Computed values

Formula & Space group & Theory & Remark & Formation energy per atom [eV atom⁻¹] & observed \\
\hline
Al2S3 & Cc & DFT-PBEsol & - & -1.06 & Al2S3 (P61): formation enthalpy = -724 kJ/mol (single crystal, 298 K) \\
monoclinic SnGeSeTe & P2$_{1}$/m, monoclinic & TM & doubtful: it includes the strain energy of another functional's geometry & -0.22 & - \\
monoclinic In$_2$AlGaTe$_3$Se & Cm, No. 8 & MS0 & doubtful: it includes the strain energy of another functional's geometry & -0.37 & - \\
monoclinic Y$_{2}$SiGeO$_{7}$ & P2$_{1}$/m, monoclinic & DFT (LDA) & doubtful: it includes the strain energy of another functional's geometry & -3.21 & - \\
monoclinic Ca$_{4}$TeSIBr & P2/m, monoclinic & DFT (r2SCAN) & - & -1.76 & - \\
rhombohedral La$_{2}$TeS & R3m, rhombohedral & PET-MAD-S 1.6 (machine-learned potential) & - & -2.11 & - \\
HfPd5Al & P4/mmm & DFT (r2SCAN) & - & -0.82 & - \\
Mg2Zn2S3Te & Cmmm & AM05 & - & -0.76 & - \\
tetragonal NiW$_{2}$ & I4/mcm, tetragonal & MACE-MPA-0 (machine-learned potential) & - & 0.07 & - \\
orthorhombic ZnCuMg & Imma, orthorhombic & hybrid DFT (HSE06) & - & -0.19 & - \\
monoclinic FrNa$_2$I$_2$Br & Cm, No. 8 & DFT-PBEsol & - & -1.52 & - \\
tetragonal ZnLa$_{4}$Mg & P4/mmm, tetragonal & DFT-PBEsol & - & -0.10 & - \\